First-principles data

According to DFT-LDA, L12 Ni3Fe in Pm-3m (-4.5% biaxial strain in the (001) plane, other dimensions held) has a net magnetization of 1.15 μB per atom. When unstrained Ni3Fe (Cu3Au type, Pm-3m) is measured, the saturation moment per atom is 1.2 μB (ordered, approximate).